Computed values

CaMg2P2O8 in P-3, #147 was studied in r2SCAN, where its crystallographic density D_x equals 2.663 g/cm³, its ⟨d_NN⟩ equals 1.651 angstrom, its lattice constant a equals 5.150 angstrom, its unit cell dimension c equals 7.564 angstrom and its ⟨d_NN⟩ (Ca site, 6-fold coordination) equals 2.400 angstrom.
Within PBEsol, fcc copper ((110)-plane biaxial strain: +0.5%) is found to have a resistivity ρ at 300 K of 1.7 μΩ cm. As measured, unstrained Cu (cubic, Fm-3m) has a resistivity of 1.68 μΩ cm (293 K).
Cu2ZnY2Se5 in Cm was studied in r2SCAN (remark: without LO-TO splitting), where its highest-frequency Γ mode without LO–TO splitting equals 245 1/cm.
Sr2Ag in Pnnm, #58 (pressure: 2 GPa) was studied in OFR2, where its computed electronic band gap equals 0.00 eV.